Simulation summary

At the r²SCAN+rVV10//rev-vdW-DF2 level, the step NH3* → NH2* + H* on N-precovered CsCl-type RuSi(110) (Ru/Si termination, 6.2 N nm⁻²) (0.97 nm² cell) (remark: the same calculation in rev-vdW-DF2 missed its lab check on clean surfaces' barriers; the surface itself rearranges; any barrier to entering the layer is left out) shows a TS energy vs. gas-phase reactant of 0.08 eV. At the TASK level, interstitial H near the HfO2/GaN(0001) interface (2.5 Å into the GaN from interface 1, the Ga face, (0001), of GaN against HfO2, bonded to 1 N at charge +1, bonded to 3 Ga at charge -1) (remark: one site in one model; the same calculation in HSE06 missed its lab check) shows a (+1/-1) charge transition level above the VBM of GaN of 2.40 eV. According to RPBE//r²SCAN+rVV10, the reaction SiCl4(g) + H* → SiCl3* + HCl(g) (exchange with a surface group; the two bonds swap partners) at a surface Ge atom on H-passivated Ge(001)-(2×1) (2.56 nm² cell) (remark: not checked against measurements) has an E_rxn (separated products vs. separated reactants) of 0.69 eV. At the r²SCAN ΔSCF on r²SCAN+rVV10 geometries level, a P atom (bonded to 3 O and C) of intact adsorbed BuPO3H2 on hydroxylated anatase TiO2(001) at a terminal OH coverage of 4.7 nm⁻² (coverage 0.78 per nm²) (remark: not checked against measurements; the real surface's full reconstruction is left out) shows a core-level P 2p3/2 binding-energy shift (relative to P bonded to 3 O and C in gaseous BuPO3H2) of -0.09 eV, an initial-state part of the P 2p3/2 shift (relative to P bonded to 3 O and C in gaseous BuPO3H2) of 1.28 eV and a final-state (screening) part of the P 2p3/2 shift (relative to P bonded to 3 O and C in gaseous BuPO3H2) of -1.37 eV.